compound; space group; system; theory; remark; substitution energy [eV]
LiBeIrCu; F-43m; Pt substituting for Cu, 1 in 8; RPBE; doubtful: it includes the strain energy of another functional's geometry; -0.90
Al2InN3; P3m1, no. 156; germanium at the aluminum position (site 1 of 4), 1 out of 12; DFT (PBEsol); -; 2.93
WSiC2; P63mc; Nb substituting for W, 1 in 8; SevenNet-0 (machine-learned potential); -; -1.15
AlN; F-43m; Cd substituting for Al, 1 in 16; DFT (PBEsol); doubtful; 5.89
Ga3As2Sb; P3m1, no. 156; tin at the antimony position, 1 out of 4; DFT (PBEsol); -; 0.54
PtSnSSe3; P3m1, no. 156; nitrogen at the sulfur position, 1 out of 4; MACE-MPA-0 (machine-learned potential); doubtful: it includes the strain energy of another functional's geometry; 2.50
ZnTe; -; antimony at the tellurium position, 1 out of 16; DFT (PBE); doubtful: it includes the strain energy of another functional's geometry; 1.49
LiNaAsPN4; I-4, no. 82; sulfur at the nitrogen position, 1 out of 16; MACE-MPA-0 (machine-learned potential); -; 1.14
SiGe; R-3m, no. 166; carbon at the germanium position, -1% biaxial strain in the (0001) plane (cubic {111}), 1 in 14 substituted; DFT (PBE); doubtful: it includes the strain energy of another functional's geometry; 1.22
SnSi5; P3m1, no. 156; arsenic at the silicon position (site 2 of 5), 1 out of 20; MACE-MPA-0 (machine-learned potential); -; 0.06
Ga3InO6; Cm, no. 8; nitrogen at the oxygen position (site 6 of 6), 1 out of 18; DFT (PBE); -; 4.43
SnSi2O6; C2; Al substituting for Sn, 1 in 4; PBEsol+D3(BJ); doubtful: it includes the strain energy of another functional's geometry; -1.89
NbWMo2Se8; P-6m2; As substituting for Se (site 4 of 4), 1 in 24; PET-OMat-S (machine-learned potential); doubtful: it includes the strain energy of another functional's geometry; 1.18
W2S3Se; P-3m1, no. 164; arsenic at the selenium position, 1 out of 6; DFT-LDA; doubtful: it includes the strain energy of another functional's geometry; 1.45
WSeTe; P63mc, no. 186; phosphorus at the selenium position, 1 out of 8; r²SCAN+D3(BJ); -; 1.09
Bi3Se4; R-3m; Sb substituting for Bi (site 1 of 2), 1 in 12; r²SCAN+rVV10; doubtful: it includes the strain energy of another functional's geometry; 0.40
SnGe2SiO8; C2; Sb substituting for Ge, 1 in 4; DFT (PBEsol); doubtful; 2.31
Si7Ge; P-43m, no. 215; antimony at the germanium position, 1 out of 4; TPSS; doubtful: it includes the strain energy of another functional's geometry; 0.99
Ge5Si7; P1, no. 1; aluminum at the germanium position (site 5 of 5), 1 out of 10; DFT (PBEsol); doubtful: it includes the strain energy of another functional's geometry; 0.82
rock-salt TiN; Fm-3m; F substituting for N, 1 in 16; DFT (PBEsol); -; -0.20
romarchite (SnO); -; indium at the tin position, 1 out of 16; optB88-vdW; doubtful: it includes the strain energy of another functional's geometry; 0.53
Hf3ZrN4; Pm-3m; O substituting for N (next to 6 Hf), 1 in 16; MACE-MPA-0 (machine-learned potential); -; -1.22
LiF; -; oxygen at the fluorine position, 1 out of 27; r2SCAN meta-GGA; -; 5.02
body-centered cubic Li; -; silver at a substitutional site, 1 out of 54; DFT (PBEsol); -; -0.42